| formula | case | functional | remark | result |
|---|---|---|---|---|
| amorphous InGaZnO4 | O atom (bonded to 1 In, 2 Ga and 1 Zn; 2.92 Å from the defect) at an O vacancy (charge 0; the missing O was bonded to 2 In and 2 Ga; nearest metals In at 1.6 Å, Ga at 2.0 Å, Ga at 2.4 Å, In at 2.6 Å and Zn at 2.9 Å) | DFT-r2SCAN | such values missed their lab check; a learned potential made the glass | C_Q (e²qQ/h) of ¹⁷O -3.55 MHz; η (EFG) 0.61 |
| amorphous In-Ga-O with In:Ga = 1:2 | O atom (bonded to 2 In and 2 Ga at 1.83 to 2.27 Å), melt-quench model no. 1, without defects | HSE06 on r²SCAN geometries | such values missed their lab check; a learned potential made the glass | C_Q (e²qQ/h) of ¹⁷O -1.66 MHz |
| amorphous In-Zn-O with In:Zn = 1:1 | O atom (bonded to 2 In and 2 Zn at 1.97 to 2.28 Å) (the higher in coupling of 2 such), melt-quench model no. 1, without defects | DFT-r2SCAN | such values missed their lab check; a learned potential made the glass | C_Q (e²qQ/h) of ¹⁷O 2.61 MHz; η (EFG) 0.33 |
| amorphous In-Ga-O with In:Ga = 2:1 | O atom (bonded to 4 In; 3.51 Å from the defect) at an O vacancy (charge 0; the missing O was bonded to 2 In and 1 Ga; nearest metals In at 1.7 Å, In at 1.7 Å, Ga at 2.6 Å, Ga at 3.1 Å and Ga at 3.3 Å) | HSE06 on r²SCAN geometries | such values missed their lab check; a learned potential made the glass; it may ionize in a larger cell | C_Q (e²qQ/h) of ¹⁷O -2.16 MHz |
| a-In–Ga–Zn–O with cation ratio In:Ga:Zn = 3:1:2 | O atom (bonded to 3 In and 1 Zn; 3.76 Å from the defect) at an O vacancy holding two H (charge +2; as one H on metal and a hydroxyl; the missing O was bonded to 2 In and 1 Ga; nearest metals In at 2.1 Å, In at 2.4 Å, Ga at 2.4 Å, Ga at 3.2 Å and Zn at 3.5 Å) | DFT-r2SCAN | such values missed their lab check; a learned potential made the glass | C_Q (e²qQ/h) of ¹⁷O -1.43 MHz; η (EFG) 0.62 |
| a-In–Ga–Zn–O with cation ratio In:Ga:Zn = 4:2:3 | O atom (bonded to 4 In; 3.86 Å from the defect) at an O vacancy (charge +2; the missing O was bonded to 1 In, 2 Ga and 1 Zn; nearest metals In at 2.2 Å, Ga at 2.2 Å, Ga at 2.4 Å, Zn at 3.1 Å and Ga at 3.2 Å) | LAK on r²SCAN geometries | such values missed their lab check; a learned potential made the glass; the structure isn't a minimum in HSE06 | C_Q (e²qQ/h) of ¹⁷O 1.84 MHz |
| amorphous Ga-Zn-O with Ga:Zn = 1:1 | O atom (bonded to 2 Ga and 1 Zn; 2.99 Å from the defect) at interstitial H (charge -1; as a hydroxyl; nearest metals Ga at 2.5 Å, Ga at 2.5 Å, Zn at 2.5 Å, Zn at 2.6 Å and Zn at 2.8 Å) | LAK on r²SCAN geometries | such values missed their lab check; a learned potential made the glass; metals trap two of the electrons, and in HSE06 such forms are almost never as stable as charge +1 | C_Q (e²qQ/h) of ¹⁷O 6.10 MHz |
| amorphous In-Ga-O with In:Ga = 1:1 | O atom (bonded to 3 In at 2.04 to 2.10 Å), melt-quench model no. 1, without defects | r²SCAN with semicore states | such values missed their lab check; a learned potential made the glass | C_Q (e²qQ/h) of ¹⁷O 5.16 MHz |
| amorphous In-Ga-Zn oxide (In:Ga:Zn = 1:1:2) | O atom (bonded to 1 In, 1 Ga and 1 Zn at 1.88 to 2.15 Å), defect-free, quenched sample 3 | HSE06 on r²SCAN geometries | such values missed their lab check; a learned potential made the glass | C_Q (e²qQ/h) of ¹⁷O 4.07 MHz |
| amorphous Ga-Zn-O with Ga:Zn = 5:1 | O atom (bonded to 3 Ga at 1.84 to 1.88 Å), melt-quench model no. 2, without defects | r²SCAN with semicore states | such values missed their lab check; a learned potential made the glass | C_Q (e²qQ/h) of ¹⁷O 5.13 MHz |
| a-In–Ga–Zn–O with cation ratio In:Ga:Zn = 5:1:6 | O atom (bonded to 3 In and 1 Zn; to 3 In without the defect; 3.20 Å from the defect) at interstitial H (charge -1; as a hydroxyl; nearest metals Zn at 2.4 Å, Zn at 2.5 Å, In at 2.5 Å, Zn at 2.5 Å and In at 2.9 Å) | LAK on r²SCAN geometries | such values missed their lab check; a learned potential made the glass; metals trap two of the electrons, and in HSE06 such forms are almost never as stable as charge +1; includes a lasting rearrangement of the glass; the sign means little, as η is near 1 | C_Q (e²qQ/h) of ¹⁷O -2.69 MHz |
| a-In–Ga–Zn–O with cation ratio In:Ga:Zn = 2:1:1 | O atom (bonded to 3 In; 3.43 Å from the defect) at an O vacancy holding two H (charge 0; as two H on metals; the missing O was bonded to 2 In and 2 Zn; nearest metals Zn at 2.0 Å, In at 2.1 Å, In at 2.2 Å, Zn at 2.5 Å and Zn at 3.4 Å) | HSE06 on r²SCAN geometries | such values missed their lab check; a learned potential made the glass | C_Q (e²qQ/h) of ¹⁷O 4.37 MHz |
| a-In–Ga–Zn–O with cation ratio In:Ga:Zn = 10:1:1 | O atom (bonded to 3 In; 3.14 Å from the defect) at interstitial H (charge -1; as a hydroxyl; nearest metals Zn at 2.5 Å, In at 2.6 Å, In at 2.6 Å, In at 3.0 Å and In at 3.3 Å) | DFT-r2SCAN | such values missed their lab check; a learned potential made the glass; it may ionize in a larger cell; metals trap two of the electrons, and in HSE06 such forms are almost never as stable as charge +1 | C_Q (e²qQ/h) of ¹⁷O 3.49 MHz; η (EFG) 0.88 |
| amorphous In2O3 | O atom (bonded to 4 In; 3.37 Å from the defect) at interstitial H (charge +1; as a hydroxyl; nearest metals In at 2.5 Å, In at 2.6 Å, In at 2.9 Å, In at 3.1 Å and In at 3.3 Å) | HSE06 on r²SCAN geometries | such values missed their lab check; a learned potential made the glass; the structure isn't a minimum in HSE06 | C_Q (e²qQ/h) of ¹⁷O 1.49 MHz |
| a-In–Ga–Zn–O with cation ratio In:Ga:Zn = 1:3:2 | O atom (bonded to 1 In, 1 Ga and 2 Zn; 2.46 Å from the defect) at an O vacancy holding one H (charge +1; as H on metal; the missing O was bonded to 3 Ga and 1 Zn; nearest metals Ga at 1.8 Å, Ga at 2.2 Å, Ga at 2.3 Å, Zn at 2.3 Å and Ga at 2.9 Å) | LAK on r²SCAN geometries | such values missed their lab check; a learned potential made the glass; the sign means little, as η is near 1 | C_Q (e²qQ/h) of ¹⁷O 1.87 MHz |
| a-In–Ga–Zn–O with cation ratio In:Ga:Zn = 1:3:6 | O atom (bonded to 2 In and 2 Zn; 3.48 Å from the defect) at an O vacancy holding two H (charge 0; as two H on metals; the missing O was bonded to 1 Ga and 3 Zn; nearest metals Zn at 2.0 Å, Zn at 2.1 Å, Ga at 2.6 Å, Zn at 2.8 Å and Zn at 3.3 Å) | LAK on r²SCAN geometries | such values missed their lab check; a learned potential made the glass | C_Q (e²qQ/h) of ¹⁷O 1.92 MHz |
| amorphous Ga-Zn-O with Ga:Zn = 1:2 | O atom (bonded to 2 Ga and 2 Zn; to 2 Ga and 1 Zn without the defect; 2.66 Å from the defect) at an O vacancy holding two H (charge 0; as two H on metals; the missing O was bonded to 2 Ga and 1 Zn; nearest metals Ga at 1.8 Å, Zn at 2.0 Å, Zn at 2.5 Å, Zn at 2.6 Å and Zn at 3.5 Å) | HSE06 on r²SCAN geometries | such values missed their lab check; a learned potential made the glass; includes a lasting rearrangement of the glass | C_Q (e²qQ/h) of ¹⁷O 3.87 MHz |
| amorphous In-Ga-O with In:Ga = 1:5 | O atom (neighbours Ga at 1.98 Å (which has 4 O), Ga at 2.09 Å (4 O), In at 2.14 Å (6 O), In at 2.28 Å (5 O); 2.52 Å from the defect) at an O vacancy holding two H (charge 0; as two H on metals; the missing O was bonded to 1 In and 3 Ga; nearest metals Ga at 2.1 Å, Ga at 2.1 Å, In at 2.3 Å, Ga at 2.8 Å and In at 3.5 Å) | DFT-r2SCAN | such values missed their lab check; a learned potential made the glass | C_Q (e²qQ/h) of ¹⁷O -2.07 MHz; η (EFG) 0.73 |
| amorphous Ga-Zn oxide (Ga:Zn = 1:5) | O atom (bonded to 1 Ga and 3 Zn at 1.88 to 2.04 Å), defect-free, quenched sample 1 | r²SCAN with semicore states | such values missed their lab check; a learned potential made the glass | C_Q (e²qQ/h) of ¹⁷O 3.01 MHz |
| a-In–Ga–Zn–O with cation ratio In:Ga:Zn = 1:4:1 | O atom (bonded to 1 In and 2 Ga at 1.86 to 2.19 Å), melt-quench model no. 2, without defects | r²SCAN with semicore states | such values missed their lab check; a learned potential made the glass | C_Q (e²qQ/h) of ¹⁷O 6.50 MHz |